Calculated properties

With r²SCAN, we obtain for gallium nitride covered by a-B0.9Ba0.1O1.45 (remark: a learned potential made the glass) an insulator density of 2.15 g/cm³ and a gate dielectric optical permittivity ε_opt of 2.12.

With r²SCAN, we obtain for amorphous Si0.6Zn0.4O1.6 on 4H-SiC (remark: a learned potential made the glass) an insulator density of 3.03 g/cm³ and a gate dielectric optical permittivity ε_opt of 2.44.

With r²SCAN, we obtain for gallium nitride covered by a-Hf0.8Sm0.2O1.9 (remark: a learned potential made the glass) an insulator density of 8.87 g/cm³ and a gate dielectric optical permittivity ε_opt of 4.17.

Calculations on 4H-SiC covered by a-Hf0.5Sc0.5O1.27N0.32 with r²SCAN (remark: a learned potential made the glass) yield an insulator density of 6.71 g/cm³ and a gate dielectric optical permittivity ε_opt of 4.62.

Calculations on amorphous Ca0.6Zr0.4O1.4 on GaN with r²SCAN (remark: a learned potential made the glass) yield an insulator density of 3.77 g/cm³ and a gate dielectric optical permittivity ε_opt of 3.54.

With r²SCAN, we obtain for 4H-SiC covered by a-Ti0.9Ga0.1O1.95 (remark: a learned potential made the glass) an insulator density of 3.49 g/cm³ and a gate dielectric optical permittivity ε_opt of 4.62.

Calculations on gallium nitride covered by a-Mg2Sc2O5 with r²SCAN (remark: a learned potential made the glass) yield an insulator density of 3.30 g/cm³ and a gate dielectric optical permittivity ε_opt of 3.54.

With r²SCAN, we obtain for gallium nitride covered by a-Zr0.9Sc0.1O1.95 (remark: a learned potential made the glass) an insulator density of 5.05 g/cm³ and a gate dielectric optical permittivity ε_opt of 4.45.

With r²SCAN, we obtain for gallium nitride covered by a-BeSiO3 (remark: a learned potential made the glass) an insulator density of 2.25 g/cm³ and a gate dielectric optical permittivity ε_opt of 2.29.

With r²SCAN, we obtain for amorphous Mg0.7Sc0.3O1.15 on 4H-SiC (remark: a learned potential made the glass) an insulator density of 3.20 g/cm³ and a gate dielectric optical permittivity ε_opt of 3.33.

Calculations on gallium nitride covered by a-AlHoO3 with r²SCAN (remark: a learned potential made the glass) yield an insulator density of 6.05 g/cm³ and a gate dielectric optical permittivity ε_opt of 3.23.

Calculations on amorphous Ca0.6Zr0.4O1.02N0.25 on GaN with r²SCAN (remark: a learned potential made the glass) yield an insulator density of 3.74 g/cm³ and a gate dielectric optical permittivity ε_opt of 3.98.

Calculations on 4H-SiC covered by a-Hf0.5Si0.5O1.22N0.52 with r²SCAN (remark: a learned potential made the glass) yield an insulator density of 6.02 g/cm³ and a gate dielectric optical permittivity ε_opt of 3.73.

Calculations on amorphous Al0.7Zn0.3O0.98N0.25 on GaN with r²SCAN (remark: a learned potential made the glass) yield an insulator density of 3.46 g/cm³ and a gate dielectric optical permittivity ε_opt of 3.17.

With r²SCAN, we obtain for 4H-SiC covered by a-Si0.8Ti0.2O2 (remark: a learned potential made the glass) an insulator density of 2.36 g/cm³ and a gate dielectric optical permittivity ε_opt of 2.44.

Calculations on 4H-SiC covered by a-La0.6Y0.4O1.5 with r²SCAN (remark: a learned potential made the glass) yield an insulator density of 5.68 g/cm³ and a gate dielectric optical permittivity ε_opt of 4.06.

Calculations on gallium nitride covered by a-Mg0.7Hf0.3O1.3 with r²SCAN (remark: a learned potential made the glass) yield an insulator density of 5.46 g/cm³ and a gate dielectric optical permittivity ε_opt of 3.30.

With r²SCAN, we obtain for amorphous La0.8Si0.2O1.37N0.15 on 4H-SiC (remark: a learned potential made the glass) an insulator density of 5.57 g/cm³ and a gate dielectric optical permittivity ε_opt of 4.01.

With r²SCAN, we obtain for gallium nitride covered by a-AlTaO4 (remark: a learned potential made the glass) an insulator density of 5.26 g/cm³ and a gate dielectric optical permittivity ε_opt of 3.22.

Calculations on gallium nitride covered by a-Al0.8Ca0.2O1.02N0.25 with r²SCAN (remark: a learned potential made the glass) yield an insulator density of 2.82 g/cm³ and a gate dielectric optical permittivity ε_opt of 2.98.

Calculations on gallium nitride covered by a-Al0.6B0.4O0.91N0.39 with r²SCAN (remark: a learned potential made the glass) yield an insulator density of 2.41 g/cm³ and a gate dielectric optical permittivity ε_opt of 2.73.

Calculations on gallium nitride covered by a-Ti0.7Si0.3O2 with r²SCAN (remark: a learned potential made the glass) yield an insulator density of 2.67 g/cm³ and a gate dielectric optical permittivity ε_opt of 3.34.

Calculations on gallium nitride covered by a-P0.6Al0.4O2.1 with r²SCAN (remark: a learned potential made the glass) yield an insulator density of 2.14 g/cm³ and a gate dielectric optical permittivity ε_opt of 2.07.

Calculations on 4H-SiC covered by a-Si0.5Zr0.5O1.45N0.36 with r²SCAN (remark: a learned potential made the glass) yield an insulator density of 3.78 g/cm³ and a gate dielectric optical permittivity ε_opt of 3.59.

Calculations on gallium nitride covered by a-Sr0.8Mg0.2O with r²SCAN (remark: a learned potential made the glass) yield an insulator density of 4.15 g/cm³ and a gate dielectric optical permittivity ε_opt of 3.28.

With r²SCAN, we obtain for 4H-SiC covered by a-Nb0.5Zr0.5O1.64N0.41 (remark: a learned potential made the glass) an insulator density of 4.80 g/cm³ and a gate dielectric optical permittivity ε_opt of 5.20.

Calculations on 4H-SiC covered by a-La0.8Al0.2O1.5 with r²SCAN (remark: a learned potential made the glass) yield an insulator density of 5.61 g/cm³ and a gate dielectric optical permittivity ε_opt of 3.91.

Calculations on gallium nitride covered by a-Zr0.6Y0.4O1.8 with r²SCAN (remark: a learned potential made the glass) yield an insulator density of 5.14 g/cm³ and a gate dielectric optical permittivity ε_opt of 4.19.

Calculations on gallium nitride covered by a-Y0.7Ti0.3O1.65 with r²SCAN (remark: a learned potential made the glass) yield an insulator density of 4.67 g/cm³ and a gate dielectric optical permittivity ε_opt of 4.08.

Calculations on gallium nitride covered by a-Ta0.9Nb0.1O2.5 with r²SCAN (remark: a learned potential made the glass) yield an insulator density of 6.32 g/cm³ and a gate dielectric optical permittivity ε_opt of 3.93.

With r²SCAN, we obtain for gallium nitride covered by a-Al0.8Mg0.2O1.02N0.25 (remark: a learned potential made the glass) an insulator density of 2.90 g/cm³ and a gate dielectric optical permittivity ε_opt of 2.99.

Calculations on gallium nitride covered by a-Ga2O3 with r²SCAN (remark: a learned potential made the glass) yield an insulator density of 4.99 g/cm³ and a gate dielectric optical permittivity ε_opt of 3.40.